Simulation summary

r2SCAN+Gutzwiller with U = 6 eV predicts that Mn5B6 [Cmmm] (u: 6.0) has a mass enhancement in the Gutzwiller approximation of 1.16.